When an O atom (bonded to C) of intact adsorbed CO on bare Ge(100), with buckled dimers (p(2×2)) (coverage 0.78 per nm²) is calculated with r2SCAN+rVV10, the bond length O-C is 1.14 Å and the height above the adsorbate-free surface's top heavy atom is 2.0 Å.
We ran ωB97M-V with measured sublimation enthalpies and rev-vdW-DF2's formation energy of the solid on the reaction TiI4(g) + 3/2 Si2H6(g) → TiSi2(s) + SiI4(g) + 9/2 H2(g) (remark: this method missed its lab check) and found that its reaction enthalpy at 298 K is -1.71 eV.
We ran r2SCAN+rVV10 on the reaction Ge-Se + H2O → Ge-OH + H-Se of one molecule with one Ge-Se bond in vitreous GeSe (at one 2.4 Å bond picked for a low product, with the attacked Ge bonded to 4 Se, and the leaving Se to 2 Ge at an angle of 94° to the bond) (remark: this method missed its lab check on reaction energies; a learned potential made the glass) and found that its free energy of reaction (each gas at 1 bar, 25 °C) is 0.31 eV, its free energy of reaction (each gas at 1 bar, 400 °C) is 0.89 eV and its free energy of reaction (each gas at 1 bar, 900 °C) is 1.61 eV.
When the F-for-O substitution in amorphous In-Zn oxide with 1 In to every 1 Zn (at an O site originally bonded to Zn at 1.87 Å, Zn at 1.95 Å, In at 2.03 Å) is calculated with DFT (r2SCAN) (remark: a learned potential made the glass; not checked against measurements; one site in one model), the Fermi level, counted upwards from the conduction band minimum, at which the ion takes two electrons and parts into a neutral O vacancy and a distant ion (charge +1) is 0.45 eV.
When an additional Rh atom in organosilicate glass (SiCOH) with a 25% fraction of CH$_{2}$ bridging groups (Fermi level at mid-gap) is calculated with r2SCAN+rVV10 on r2SCAN geometries (remark: not checked against measurements; the glass is a bond-switching model), the most stable charge state is 0.00 e.
When the reaction Sc(CH3C(O)CHC(CH2)O)(acac)2* → Sc(acac)2* + CH3C(O)CHC(CH2)O* on Sc/Si-terminated ScSi(010) (axes c < a < b) (acac: acetylacetonate) is calculated with rev-vdW-DF2 (remark: this method missed its lab check; the saddle has no imaginary mode on a rigid slab), the activation barrier from the adsorbed reactant is 0.80 eV.
We ran RPBE + defect scattering theory on a Si vacancy complexed with the N interstitial in zirconium disilicide (ZrSi$_{2}$) (space group No. 63) (vacancy on the 4c Si site whose nearest neighbor is Si at 2.39 Å, in a hole beside the vacant site) (remark: not checked against measurements) and found that its residual resistivity in the dilute limit (averaged over directions) is 58.3 μΩ cm per at.%.
We ran hybrid DFT (HSE06) on an As vacancy with added 2 H near the interface of Al2O3 on As-terminated In0.5Ga0.5As(001) (1.1 Å into the In0.5Ga0.5As from interface 1, the upper As-terminated (001) face of In0.5Ga0.5As against Al2O3) (remark: one site in one model; a metastable level; the passivant doesn't stay bonded at the defect; its depth differs with its charge; this method missed its lab check) and found that its transition level above valence band of In0.5Ga0.5As (+5/+4) is 0.20 eV and its transition level above valence band of In0.5Ga0.5As (+3/+2) is 0.40 eV.